rhombohedral Mg-Be compound Mg2Be17 (R-3m, no. 166); r2SCAN+rVV10; B0 103 GPa
Sr2Pt7In12 (P-6); DFT-r2SCAN; density ρ 10.64 g/cm³; E_hull (compound itself excluded from the hull) 31 meV per atom; cohesive energy of the solid 4.11 eV/atom; DOS at the Fermi level 0.32 per eV per atom
monoclinic thorium molybdenum carbide (Th2Mo2C3) (C2/m, no. 12); DFT-r2SCAN; total magnetic moment per atom 0.00 μB per atom
tetragonal titanium telluride (Ti3Te2) (I4/mmm, no. 139); optB86b-vdW; heat of formation -0.55 eV/atom
orthorhombic Ti-Cu compound TiCu2(1 1 0) slab (Cmcm, no. 63); DFT-r2SCAN; work function 3.76 eV
monoclinic Mg-Ag-In compound MgAg4In (C2/m, no. 12); DFT-r2SCAN; total magnetic moment per atom 0.00 μB per atom
hexagonal Sm-Mg-Pt compound SmMgPt(10-10) slab (P-62m, no. 189); DFT-r2SCAN; work function 2.97 eV
PdF2-type magnesium fluoride, Li incorporated on the Mg sublattice; the study of a defect (r2SCAN, against HSE06's band edges, with one trapped carrier's self-interaction removed); formation energy of the defect with the Fermi level at mid-gap, under growth conditions that favour it -0.98 eV
tetragonal praseodymium iron boride (PrFe4B4) (P42/n, no. 86), (1 0 0)-oriented surface; DFT-r2SCAN; surface formation energy 2.01 J m⁻²
Zn3In2S6 (P3m1); r2SCAN+rVV10; density ρ 4.38 g/cm³; E_hull (compound itself excluded from the hull) 78 meV per atom; cohesive energy of the solid 3.43 eV/atom; vs expt.: Zn3In2S6 (hexagonal): density 4.23 g/cm³
tetragonal magnesium mercury zinc telluride (MgHg2ZnTe4) (I-4, no. 82); r2SCAN+rVV10; modulus of rigidity 15 GPa; elastic modulus 41 GPa
trigonal titanium tantalum carbide (TiTaC) (P3m1, no. 156); DFT-r2SCAN; density ρ 9.93 g/cm³; cohesive energy of the solid 7.44 eV/atom; DOS at the Fermi level 0.658 per eV per atom